Calculated properties

formula	symmetry	case	method	remark	result
the reaction SiBrCl* → SiBr* + Cl* on Si-terminated tetragonal MoSi2(112)	-	-	harmonic transition-state theory on optB88-vdW//rev-vdW-DF2	the same calculation in rev-vdW-DF2 missed its lab check on barriers; the surface itself rearranges	log₁₀(k_−1/s⁻¹), reverse step, per site with θ = 1 for each reacting adsorbate, T = 300 °C 7.6
gas-phase dissociative ionization e⁻ + Ru(PhEt)(chd) → Ru(PhEt) + chd⁺ + 2 e⁻	-	PhEt: ethylbenzene, chd: 1,3-cyclohexadiene	B2GP-PLYP-D3(BJ)//ωB97X-D3(BJ)	not checked against measurements; the double hybrid and the other functionals disagree	thermochemical threshold at 0 K 12.11 eV
Cu adatom on free-standing graphene with a hexavacancy (one six-membered ring missing) whose 6 rim atoms are replaced by N	-	at its adsorption site	r²SCAN+rVV10	-	Bader charge on the Cu atom 0.75 e; local magnetic moment on the Cu atom from Hirshfeld partitioning 0.00 μ_B; net spin moment 0 μ_B; shortest copper–nitrogen distance 2.01 Å
NiSi	Pnma	freestanding 1.84-nm-thick (010)-oriented thin film, 11 atomic layers thick, top surface covered by an ordered oxygen overlayer at 3.5 atoms nm⁻²	DFT (r2SCAN)	-	perpendicular offset Δz of O above the highest-lying atom of the film 0.98 Å; minimum distance between adsorbed O and its nearest Si neighbor 1.71 Å